crystal  case  functional  remark  calculated band gap [eV]
trirutile O$_{6}$Ta$_{2}$V  (001) in-plane biaxial strain of +3%  EV93  not the ground state  0.28